Simulation summary

When the Ni-Cu-In compound Ni₂CuIn (I-4m2) is calculated with r2SCAN meta-GGA, the density of electronic states g(E) within roughly 0.4 eV on either side of the Fermi level is 0.732 states/eV per atom.

We ran r²SCAN+SOC on As incorporated on the Si sublattice (AsSi) (site 1 of 2) in niobium iridium palladium silicide (Nb₂IrPdSi₂) (Pmc2₁) (substituted fraction x = 1/8) and found that its density of electronic states g(E) within roughly 0.4 eV on either side of the Fermi level is 0.498 states/eV per atom.

When Te substituting for Zr in ZrSe3 (P21/m) (1 in 8) is calculated with r²SCAN+rVV10, the computed maximum bandgap in the neighbourhood of the Fermi energy is 0.622 eV and the computed energy gap between occupied and unoccupied states is 0.622 eV. As measured, undoped ZrSe3 (ZrSe3 type, P21/m) has an optical gap of 1.25 eV.

When S substituting for C in Nb2GaC MAX phase (P63/mmc) (1 in 8) is calculated with r2SCAN meta-GGA (remark: doubtful), the energy of substitution is 1.42 eV.

When the (110) surface of HfTiMoPd (P4mm) (6.8 Å film) is calculated with mBEEF, the specific surface energy is 2.08 J/m².

When Ga incorporated on the Cd sublattice (GaCd) (site 1 of 5) in Cd₅Zn₃S₃Se₅ (P3m1) (20% Ga substitution) is calculated with r2SCAN meta-GGA, the a-axis length is 4.143 angstrom, the lattice constant c is 26.84 angstrom, the average distance from the dopant site to its 4 nearest neighbors is 2.454 angstrom and the relative change in volume per atom is -0.980 %.

When Ba₂PdO₂F₂ (I4/mmm) is calculated with PBEsol+DMFT, the maximum long-time d-shell magnetic moment in the paramagnetic phase is 0.059 Bohr magnetons and the largest equal-time local magnetic moment of any d shell is 0.828 Bohr magnetons.

We ran vdW-DF3-opt2 on the (001) surface of Co4CuSe8 (F-43m) (9.8 Å film) and found that its density of electronic states g(E) within roughly 0.2 eV on either side of the Fermi level is 0.681 states/eV per atom.

We ran DFT (PBEsol) on Al incorporated on the Ni sublattice (AlNi) in Fe-Co-Ni compound FeCoNi (Imm2) (substituted fraction x = 1/9) and found that its a-axis length is 2.448 angstrom, its length of lattice vector b is 3.533 angstrom, its lattice constant c is 7.451 angstrom, its average distance from the dopant site to its 12 nearest neighbors is 2.513 angstrom and its relative change in volume per atom is 0.483 %.

We ran DFT (PBEsol) on Pb incorporated on the vanadium sublattice (Pb_V) (site 1 of 2) in cesium sodium vanadium fluoride (Cs₂NaVF₆) (R-3m) (substituted fraction x = 1/4) and found that its total spin magnetic moment of the cell is 5 Bohr magnetons and its highest spin magnetic moment among all atomic sites is 1.497 Bohr magnetons.

When a neutral P interstitial in Ga6NP5 (C222) (24-atom cell, from the pure elements) is calculated with r2SCAN meta-GGA, the E_form is 2.58 eV.

We ran PET-OMat-S (machine-learned potential) on Pb substituting for Ti (7-fold site) in Ti5Se4 (I4/m) (1 in 15) and found that its energy of substitution is 3.51 eV.

We ran DFT (PBEsol) on a neutral Ge-on-Zn antisite in SrMgZnGe2 (I-4m2) (25-atom cell, from the pure elements) and found that its E_form is 0.60 eV.

We ran HSE06 hybrid DFT on the (010) surface of lutetium hafnium oxide (Lu₄Hf₃O₁₂) (P-1) (t_film = 12.1 Å) and found that its computed E_g^dir is 5.325 eV.

When Ga15Al9Se12PS11 (P31m) is calculated with DFT-LDA (remark: doubtful), the highest spin magnetic moment among all atomic sites is 0.045 Bohr magnetons.

When the neutral Se vacancy (VSe) (site 3 of 3) in Hf₂Zr₂S₅Se₃ (Pm) (pure-element reservoirs, 24-atom supercell) is calculated with r²SCAN+D3(BJ), the E_form is 3.75 eV.